Simulation summary

reaction of [Ti(H2O)6]³⁺ with NO3⁻ in water to give [Ti(NO3)(H2O)5]²⁺ and H2O, ligand, in any protonation state: nitrate by ωB97M-V/SMD//B3LYP-D4 with no outer waters (remark: this method missed its lab check; the method's mean absolute error on like measurements is 9.3 log units) → log10 of the binding constant at 25 °C 5.6, standard Gibbs energy of reaction at 25 °C -31.9 kJ/mol
hydroxylated α-cristobalite SiO2(101) (single silanols, 4.9 OH/nm²), reaction O-Si(SiCl3)Cl2* + tBuOH → O-Si(SiCl3)Cl(OtBu)* + HCl (co-reactant's ligand exchange; following O-H* + Si2Cl6 → O-Si(SiCl3)Cl2* + HCl; the grafted Si is bonded to one O of the surface; SiCl3 = trichlorosilyl), 1.63 nm² supercell by RPBE//r2SCAN+rVV10 (remark: not checked against measurements) → adsorption energy before reaction (negative if bound) 0.05 eV, reaction energy (from the separated reactants to the separated products) 0.19 eV, reaction energy (from the separated reactants to the adsorbed products, before desorption) 0.07 eV, desorption energy of the gaseous product 0.12 eV
free-standing defect-free h-BN monolayer with one Mn adatom, at 6% biaxial tensile strain by HSE06+rVV10 on r2SCAN+rVV10 geometries (remark: the same calculation in r2SCAN+rVV10 missed its lab check) → binding energy (at its deepest site, against the free atom, positive if bound) 0.17 eV, energy relative to the free atom (at the transition state for passing through) 3.22 eV
a-InZnO (In:Zn = 5:1), O atom (bonded to 4 In at 2.12 to 2.24 Å), pristine structure from quench run 6 by r2SCAN (remark: such values missed their lab check; a learned potential made the glass) → quadrupole coupling C_Q of ¹⁷O -2.15 MHz, field-gradient asymmetry η 0.29
single He atom inserted into amorphous WN, average over simulation cells, zero-point energy not included by r2SCAN (remark: not checked against measurements; for H in metallic glasses such barriers are mostly above the measured ones; a learned potential made the glass) → activation energy of permeation (per atom, from He gas) 3.71 eV, activation energy of diffusion 2.96 eV
a-InGaO (In:Ga = 1:2), In atom (bonded to 5 O; to 6 O without the defect; 2.72 Å from the defect) at an O vacancy holding one H (charge +1; as H on metal; the missing O was bonded to 1 In and 3 Ga; nearest metals Ga at 1.9 Å, Ga at 1.9 Å, Ga at 2.4 Å, In at 2.7 Å and Ga at 3.2 Å) by r2SCAN (remark: such values missed their lab check, which had only other elements; a learned potential made the glass) → quadrupole coupling C_Q of ¹¹⁵In 228 MHz, field-gradient asymmetry η 0.53
A-type La2O3, Al–Si complex (Al_La–Si_La), charge -1, atom: O with 1 Si at 1.72 Å and 3 La at 2.54 to 2.80 Å, 1.7 Å from the defect by HSE06 ΔSCF on r2SCAN geometries (remark: such values missed their lab check) → core-level O 1s binding-energy shift (relative to the same site in the perfect crystal) 0.60 eV, core-level O 1s binding-energy shift (relative to the mean over O's sites in the perfect crystal) 0.74 eV
HCN* → CH* + N*, Al/Cu-terminated η2-CuAl(001), axes b < c < a by rev-vdW-DF2 (remark: not checked against measurements) → reaction energy (each species adsorbed separately) -0.06 eV
the reaction Ru(hfac)2(CO)2* → Ru(hfac)(CO)2* + hfac* on Ru(0001) precovered with 3.8 CO per nm², 1.59 nm² cell, hfac: hexafluoroacetylacetonate by harmonic transition-state theory on rev-vdW-DF2 (remark: this method missed its lab check on clean surfaces' barriers; a lower path may have been missed; DFT didn't follow the whole path; an earlier saddle may be higher; may be too fast, as any rise to the separated fragments isn't counted) → log10 of the forward rate constant in s⁻¹ (200 °C) 7.7, log10 of the forward rate constant in s⁻¹ (300 °C) 8.8, log10 of the forward rate constant in s⁻¹ (400 °C) 9.6, log10 of the reaction probability per collision from the gas (300 °C, if the layer doesn't block it) 0.0
monoclinic HfO2, F–Y complex (F_O–Y_Hf), charge -1, spin 1/2, on the O site with 3 Hf at a mean 2.08 Å, about C1 symmetry, nucleus: F with 2 Hf at 2.16 to 2.22 Å, 1 Y at 2.24 Å and 1 O at 2.47 Å, part of the defect, 2.16 Å from the atom with the most spin by r2SCAN on HSE06 geometries (remark: in a test radical the isotropic part was over 25% off the all-electron value) → isotropic ¹⁹F hyperfine coupling a 17.3 MHz, axial ¹⁹F hyperfine coupling b (A∥ = a + 2b) 6.07 MHz
reaction Al(dmap)I* → Al(dmap)* + I* on Al-terminated Ni2Al3(10-11), dmap: 1-dimethylamino-2-propoxide by r2SCAN+rVV10//rev-vdW-DF2 (remark: this method puts whole depositions too far uphill) → reaction energy (each species adsorbed separately) -0.08 eV
HfZrO4 [Pc], La on Zr's site next to Sr on Hf's site, polar orthorhombic phase, Hf and Zr in alternate (001) planes, charge 0, spin 1/2, about C1 symmetry, nucleus: O with 2 Zr at 2.14 to 2.20 Å, 1 Hf at 2.23 Å and 1 O at 2.26 Å, with the most spin by r2SCAN on HSE06 geometries (remark: the defect's images may have set the spin's place) → quadrupole coupling eQVzz/h of ¹⁷O -6.80 MHz, net spin on the atom (in its Voronoi cell) 0.490 electrons
Co [P6_3/mmc], stretched along [10-10], otherwise unconstrained by PBEsol → volume change (at 1% tensile strain) 0.4 %, volume change (at 2.5% tensile strain) 1.1 %, volume change (at 5% tensile strain) 2.3 %, volume change (at 7.5% tensile strain) 3.6 %, volume change (at 10% tensile strain) 4.9 %
a-InGaZnO4 at a low density of 5.24 g/cm³, Zn atom (bonded to 4 O; 3.79 Å from the defect) at an O vacancy with one H 3.7 Å away (charge -1; as H on metal; the missing O was bonded to 1 In and 2 Zn; the metals nearest to the vacant site are In at 1.7 Å, Zn at 1.8 Å, Zn at 1.9 Å, Zn at 2.5 Å and Zn at 3.2 Å) by HSE06 on r2SCAN geometries (remark: such values missed their lab check; a learned potential made the glass; metals trap two of the electrons, and in HSE06 such forms are almost never as stable as charge +1) → quadrupole coupling C_Q of ⁶⁷Zn -29.2 MHz
C [Fd-3m], Pt on C's site, charge -2, spin 1, about C3v symmetry, nucleus: Pt with 7 C at 1.89 to 2.52 Å, part of the defect and with the most spin by PBEsol on HSE06 geometries (remark: transition-metal guests' couplings missed their lab check; the ground state is unsure; much of the isotropic part may be the PAW potential's error; the orbital term is left out, and may be large) → isotropic ¹⁹⁵Pt hyperfine coupling a -202 MHz
Cu [Fm-3m], atomic I_ads on the (111) face, surface: vicinal (332) (unreconstructed), step: B (close-packed, triangular microfacet), terrace width: 11.7 Å, coverage: 1 I/7.6 Å of step, site: hcp at step, coordination: 1 Cu_edge + 2 Cu_terrace by PBEsol → height above the unrelaxed step edge 2.13 Å, offset from the unrelaxed step edge towards the lower terrace -1.26 Å, shortest I-Cu distance 2.57 Å